Calculated properties

harmonic transition-state theory on r2SCAN+rVV10//rev-vdW-DF2 gives CH3F* → CH3* + F* on Mo(321) (remark: the same calculation in rev-vdW-DF2 missed its lab check on barriers) a log10 of the forward rate coefficient in s⁻¹ at 200 °C of 8.3, a log10 of the forward rate coefficient in s⁻¹ at 300 °C of 8.9, a log10 of the forward rate coefficient in s⁻¹ at 400 °C of 9.3, a log10 of the backward rate constant in site⁻¹ s⁻¹ at 300 °C and unit coverages of -18.8 and a log10 of the reactive sticking coefficient at 300 °C of -0.7.

r2SCAN+rVV10 gives the etch step (*O)SiF3 + HF(g) + HF(g) → *OH + HF(g) + SiF4(g) (HF breaking the last Si-O back bond, with a second HF as the proton's relay; once the site has reacted with 2 HF) on (101)-oriented SiO2 in the alpha-cristobalite phase with 4.9 surface F atoms per nm² (supercell cross-section 1.63 nm²) a ZPE(TS) − ZPE(separated reactants) of 0.08 eV and a ZPE contribution to the overall reaction energy (reactants and products both separated) of 0.07 eV.